Relaxed structures from a DFT study of cyclo[CCHCHCH(O)CHCH] adsorbed on Ir(100)

They can include metastable forms and reference structures, such as a clean host or a free molecule. Learned potentials proposed many of the starting structures, and made any amorphous part.

A slab (C6H5Ir80O), relaxed in rev-vdW-DF2 with the first 48 atoms held:
92
Lattice="10.9144 0 0 0 10.9144 0 0 0 25" pbc="T T F"
Ir 0 0 6
Ir 2.729 0 6
Ir 5.457 0 6
Ir 8.186 0 6
Ir 0 2.729 6
Ir 2.729 2.729 6
Ir 5.457 2.729 6
Ir 8.186 2.729 6
Ir 0 5.457 6
Ir 2.729 5.457 6
Ir 5.457 5.457 6
Ir 8.186 5.457 6
Ir 0 8.186 6
Ir 2.729 8.186 6
Ir 5.457 8.186 6
Ir 8.186 8.186 6
Ir 1.364 1.364 7.929
Ir 4.093 1.364 7.929
Ir 6.822 1.364 7.929
Ir 9.55 1.364 7.929
Ir 1.364 4.093 7.929
Ir 4.093 4.093 7.929
Ir 6.822 4.093 7.929
Ir 9.55 4.093 7.929
Ir 1.364 6.822 7.929
Ir 4.093 6.822 7.929
Ir 6.822 6.822 7.929
Ir 9.55 6.822 7.929
Ir 1.364 9.55 7.929
Ir 4.093 9.55 7.929
Ir 6.822 9.55 7.929
Ir 9.55 9.55 7.929
Ir 0 0 9.859
Ir 2.729 0 9.859
Ir 5.457 0 9.859
Ir 8.186 0 9.859
Ir 0 2.729 9.859
Ir 2.729 2.729 9.859
Ir 5.457 2.729 9.859
Ir 8.186 2.729 9.859
Ir 0 5.457 9.859
Ir 2.729 5.457 9.859
Ir 5.457 5.457 9.859
Ir 8.186 5.457 9.859
Ir 0 8.186 9.859
Ir 2.729 8.186 9.859
Ir 5.457 8.186 9.859
Ir 8.186 8.186 9.859
Ir 1.37 1.368 11.793
Ir 4.121 1.359 11.83
Ir 6.827 1.362 11.827
Ir 9.533 1.369 11.825
Ir 1.364 4.098 11.802
Ir 4.107 4.074 11.828
Ir 6.821 4.095 11.827
Ir 9.533 4.088 11.833
Ir 1.357 6.815 11.802
Ir 4.091 6.819 11.799
Ir 6.826 6.834 11.814
Ir 9.546 6.83 11.818
Ir 1.362 9.543 11.8
Ir 4.085 9.547 11.801
Ir 9.55 9.547 11.827
Ir 6.827 9.562 11.851
Ir 0.06 0.001 13.612
Ir 0.026 2.735 13.633
Ir 2.705 2.727 13.632
Ir 0.003 5.459 13.636
Ir 2.721 5.459 13.631
Ir 5.445 5.463 13.626
Ir 8.182 5.484 13.637
Ir 5.4 8.134 13.635
Ir 0.008 8.178 13.637
Ir 2.71 8.18 13.625
Ir 2.719 10.907 13.62
Ir 5.415 0.019 13.732
Ir 5.387 2.731 13.714
Ir 8.223 2.762 13.696
Ir 8.33 0.069 13.846
Ir 8.148 8.146 13.755
C 7.595 9.461 15.224
O 6.761 2.55 15.302
C 6.174 9.801 15.486
C 5.793 0.273 15.779
C 8.595 10.305 15.847
C 8.26 0.787 15.903
H 5.54 9.012 15.928
C 6.86 1.315 16.088
H 9.586 9.936 16.118
H 9.047 1.475 16.228
H 4.861 0.408 16.336
H 6.723 1.66 17.133

A slab (C6H5Ir80O), relaxed in rev-vdW-DF2 with the first 48 atoms held:
92
Lattice="10.9144 0 0 0 10.9144 0 0 0 25" pbc="T T F"
Ir 0 0 6
Ir 2.729 0 6
Ir 5.457 0 6
Ir 8.186 0 6
Ir 0 2.729 6
Ir 2.729 2.729 6
Ir 5.457 2.729 6
Ir 8.186 2.729 6
Ir 0 5.457 6
Ir 2.729 5.457 6
Ir 5.457 5.457 6
Ir 8.186 5.457 6
Ir 0 8.186 6
Ir 2.729 8.186 6
Ir 5.457 8.186 6
Ir 8.186 8.186 6
Ir 1.364 1.364 7.929
Ir 4.093 1.364 7.929
Ir 6.822 1.364 7.929
Ir 9.55 1.364 7.929
Ir 1.364 4.093 7.929
Ir 4.093 4.093 7.929
Ir 6.822 4.093 7.929
Ir 9.55 4.093 7.929
Ir 1.364 6.822 7.929
Ir 4.093 6.822 7.929
Ir 6.822 6.822 7.929
Ir 9.55 6.822 7.929
Ir 1.364 9.55 7.929
Ir 4.093 9.55 7.929
Ir 6.822 9.55 7.929
Ir 9.55 9.55 7.929
Ir 0 0 9.859
Ir 2.729 0 9.859
Ir 5.457 0 9.859
Ir 8.186 0 9.859
Ir 0 2.729 9.859
Ir 2.729 2.729 9.859
Ir 5.457 2.729 9.859
Ir 8.186 2.729 9.859
Ir 0 5.457 9.859
Ir 2.729 5.457 9.859
Ir 5.457 5.457 9.859
Ir 8.186 5.457 9.859
Ir 0 8.186 9.859
Ir 2.729 8.186 9.859
Ir 5.457 8.186 9.859
Ir 8.186 8.186 9.859
Ir 1.359 1.371 11.797
Ir 4.092 1.361 11.8
Ir 6.821 1.357 11.815
Ir 9.535 1.351 11.832
Ir 1.357 4.087 11.801
Ir 4.081 4.09 11.798
Ir 6.812 4.107 11.817
Ir 9.545 4.094 11.816
Ir 1.375 6.813 11.799
Ir 4.097 6.82 11.828
Ir 9.546 6.82 11.83
Ir 4.116 9.53 11.825
Ir 1.374 9.555 11.798
Ir 6.833 9.551 11.845
Ir 9.555 9.558 11.831
Ir 6.819 6.844 11.852
Ir 0.031 0.011 13.63
Ir 2.724 0.001 13.629
Ir 5.425 0.036 13.625
Ir 0 2.733 13.633
Ir 2.718 2.721 13.628
Ir 5.441 2.731 13.624
Ir 8.179 2.746 13.635
Ir 0.014 5.448 13.638
Ir 2.706 5.443 13.629
Ir 0.049 8.182 13.615
Ir 2.711 8.188 13.627
Ir 8.156 0.131 13.731
Ir 5.399 5.367 13.721
Ir 8.162 5.447 13.702
Ir 8.294 8.126 13.742
Ir 5.452 8.259 13.858
O 8.245 9.627 15.243
C 5.875 6.458 15.294
C 7.308 6.211 15.582
C 8.091 7.444 15.759
C 5.176 7.592 15.857
C 5.947 8.819 15.906
C 7.442 8.778 16.139
H 9.082 7.314 16.209
H 4.133 7.541 16.18
H 7.473 5.389 16.298
H 5.442 9.705 16.305
H 7.667 9.122 17.168
